DFT results

[DFT-HSE06] Mg2Hg2ZnS5 [R3m], on the lattice of Cd2Hg2ZnS5: computed E_gap = 1.40 eV